crystal  space group  system  theory  result
Hf4Pt4Zn3Cd  P-1  +1.2% biaxial strain in the (010) plane  r2SCAN  maximum first-shell bond length around zinc 3.310 Å; εzz (z normal to the (010) plane) -0.986 %
monoclinic C13H10N4O5  C2, no. 5  +3% isotropic strain within the (010) plane  HISS  calculated Eg^dir 3.508 eV